First-principles data

Compound; Symmetry; Functional; Result
NiMnCu₂As₂; #11; MACE-MPA-0 (machine-learned potential); "GH 20.50 GPa; Young's modulus E in the Hill approximation 56.01 GPa; νH 0.366"
CdMg₅; #12; PET-OMAD-S (machine-learned potential); "GH 18.54 GPa; Young's modulus E in the Hill approximation 48.00 GPa"
Zn₅Cd₃S₈; #6; PET-OMat-S (machine-learned potential); "GH 25.28 GPa; Young's modulus E in the Hill approximation 66.69 GPa; frequency of the highest optical mode at Γ in the computed cell 317.5 cm⁻¹; νH 0.319; longitudinal acoustic velocity (polycrystalline average) 4.714 km s⁻¹; transverse acoustic velocity vT in polycrystalline form 2.430 km s⁻¹"
TiVO4; Pc; MACE-MPA-0 (machine-learned potential); "GH 78.49 GPa; Young's modulus E in the Hill approximation 201.6 GPa"
Zn₆Te₂S₃Se; #25; PET-OMAD-S (machine-learned potential); "GH 27.38 GPa; Young's modulus E in the Hill approximation 71.72 GPa; frequency of the highest optical mode at Γ in the computed cell 301.9 cm⁻¹; ΔH_mix relative to Zn₆S₅Se (P4̄m2) and Zn₆Te₅Se (P4̄m2) 38.28 meV atom⁻¹"
WGeSi; #8; MACE-MPA-0 (machine-learned potential); "GH 156.9 GPa; Young's modulus E in the Hill approximation 383.0 GPa; νH 0.221; longitudinal acoustic velocity (polycrystalline average) 6.325 km s⁻¹; transverse acoustic velocity vT in polycrystalline form 3.787 km s⁻¹; elastic Debye temperature θD 512.8 K"
PdLi₂H₄; #139; PBE; "GH 11.60 GPa; Young's modulus E in the Hill approximation 31.01 GPa; c11 86.83 GPa; c12 6.62 GPa; c13 8.08 GPa"
Ru4Co2CuNiAl4; C2/m; SevenNet-l3i5 (machine-learned potential); "GH 63.81 GPa; Young's modulus E in the Hill approximation 173.0 GPa; frequency of the highest optical mode at Γ in the computed cell 361.2 cm⁻¹; ΔH_mix relative to Ru₂CoCuAl₂ (Cmmm) and Ru₂CoNiAl₂ (Cmmm) 3.850 meV atom⁻¹; νH 0.355; longitudinal acoustic velocity (polycrystalline average) 5.897 km s⁻¹"
W6Mo; C2/m; PET-OMat-S (machine-learned potential); "GH 139.2 GPa; Young's modulus E in the Hill approximation 359.5 GPa; νH 0.291; longitudinal acoustic velocity (polycrystalline average) 5.175 km s⁻¹; transverse acoustic velocity vT in polycrystalline form 2.808 km s⁻¹; elastic Debye temperature θD 369.3 K"
In2AlGaO6; R3; MACE-MPA-0+D3(BJ) (machine-learned potential); "GH 73.93 GPa; Young's modulus E in the Hill approximation 191.2 GPa; c11 326.2 GPa; c12 136.6 GPa; c13 74.37 GPa; c33 215.7 GPa"
Mg₆SSe₂Te₃; #8; PET-OMAD-S (machine-learned potential); "GH 12.58 GPa; Young's modulus E in the Hill approximation 34.18 GPa; frequency of the highest optical mode at Γ in the computed cell 319.5 cm⁻¹"
SnZn₂Li₆Pt₆Ge; #42; PET-OMat-S (machine-learned potential); "GH 25.62 GPa; Young's modulus E in the Hill approximation 71.01 GPa; frequency of the highest optical mode at Γ in the computed cell 447.4 cm⁻¹; ΔH_mix relative to Pt₃Li₃ZnSn (Pmm2) and Pt₃Li₃ZnGe (Pmm2) 0.551 meV atom⁻¹"
NbTi₂Zr₂N₅; #71; PET-OMAD-S (machine-learned potential); "GH 133.8 GPa; Young's modulus E in the Hill approximation 342.3 GPa; νH 0.279; longitudinal acoustic velocity (polycrystalline average) 7.943 km s⁻¹; transverse acoustic velocity vT in polycrystalline form 4.398 km s⁻¹; elastic Debye temperature θD 664.3 K"
Li₃NaH₈O₄Cl₄; #12; SevenNet-0 (machine-learned potential); "GH 10.76 GPa; Young's modulus E in the Hill approximation 28.10 GPa; frequency of the highest optical mode at Γ in the computed cell 3396 cm⁻¹; ΔH_mix relative to LiH₂OCl (Cmcm) and NaH₂OCl (Cmcm) 1.914 meV atom⁻¹; νH 0.305; longitudinal acoustic velocity (polycrystalline average) 4.694 km s⁻¹"
BiSb₃Se₂Te₄; #8; PET-OMat-S+D3(BJ) (machine-learned potential); "GH 16.22 GPa; Young's modulus E in the Hill approximation 40.51 GPa"
Co₂SbAsS₂; #4; PET-OMat-S (machine-learned potential); "GH 79.95 GPa; Young's modulus E in the Hill approximation 197.3 GPa; νH 0.234; longitudinal acoustic velocity (polycrystalline average) 5.854 km s⁻¹; transverse acoustic velocity vT in polycrystalline form 3.449 km s⁻¹; elastic Debye temperature θD 455.5 K"